| Formula | Case | Method | Remark | σ_ion (total, electron impact, 8 eV) [Å²] | σ_ion (total, electron impact, 10 eV) [Å²] | σ_ion (total, electron impact, 12 eV) [Å²] | σ_ion (total, electron impact, 15 eV) [Å²] | σ_ion (total, electron impact, 20 eV) [Å²] | σ_ion (total, electron impact, 30 eV) [Å²] |
|---|---|---|---|---|---|---|---|---|---|
| gaseous IrCp(C2H4) | name: (cyclopentadienyl)(ethylene)iridium | binary-encounter-Bethe (BEB) theory on G0W0 levels//ωB97X-D3(BJ) | not checked against measurements | 0.300 | 1.65 | 3.55 | 6.78 | 12.4 | 20.0 |
| gaseous FeCpEt(CO)2 | name: dicarbonyl(cyclopentadienyl)(ethyl)iron | binary-encounter-Bethe (BEB) theory on G0W0 levels//ωB97X-D3(BJ) | not checked against measurements | 0.0131 | 0.618 | 1.61 | 3.84 | 9.23 | 17.8 |
| gaseous SiH2(thf) | name: dihydrido(tetrahydrofuran)silicon | binary-encounter-Bethe (BEB) theory on G0W0 levels//ωB97X-D3(BJ) | not checked against measurements | 0.225 | 1.09 | 2.06 | 3.90 | 7.53 | 12.8 |